First-principles data

Calculations on a neutral C-site vacancy (site 1 of 2) in Sc₂C₃N₆ (No. 12) (33-atom cell) with r2SCAN yield an average nearest-neighbor outward relaxation at the defect site of -0.635 Å and a largest displacement magnitude among host-lattice atoms of 0.637 Å.
Calculations on CuCo₆ (No. 12) with PBEsol yield a lowest optical phonon frequency at Γ (imaginary shown as negative) of 131.0 cm⁻¹.
Calculations on Cr2Ru4BeSn (P4/mmm) with MACE-MPA-0 (machine-learned potential) yield a formation energy referenced to the Fm3̄m phases of CrRu₂Sn and CrRu₂Be of 53.40 meV per atom.
With PBEsol, we obtain for the (112̄0) face of TiSi₂C₃ (No. 156) (7.8 Å film) a VBM depth below vacuum of 4.64 eV.
Calculations on a neutral H interstitial in Zr₃SeTe₅ (No. 156) (36-atom cell) with rVV10 yield a density of states N(E) averaged over approximately EF ± 0.4 eV of 0.307 states/eV per atom.
With LDA, we obtain for a substitutional Co impurity at the Cu site in NbCu₃S₃Se (No. 160) (1 in 12) a total spin moment ms of the cell of 2 Bohr magnetons and a maximum spin magnetic moment on a single atom of 1.561 Bohr magnetons.
With PBEsol, we obtain for the (100) surface of KAuTe2 (P4/mbm) (8.0 Å film) a surface energy per unit area of 0.14 J/m^2.
With LDA, we obtain for the (1 1 0) face of AlRh₂Ta (No. 123) (8.1 Å film) (remark: doubtful: it includes the strain energy of another functional's geometry) a surface energy per unit area of 2.89 J/m^2.